Formula & System & Theory & Remark & Strain energy with respect to the stress-free structure [meV per formula unit] & in-plane stress (σxx + σyy)/2 (tensile positive) [GPa] \\
\hline
rutile TiO2 with 2 Y for Ti and 1 O vacancy in 8 formula units & lowest arrangement found, (110) film clamped to the lattice of IrO2, space group Cm & DFT-PBEsol & not checked against measurements; the rutile cell may be better seen as another phase, as it has trigonal-prismatic sites; the rutile cell is partly reconstructed; for one orientation of the dopants & 69.7 & -1.7 \\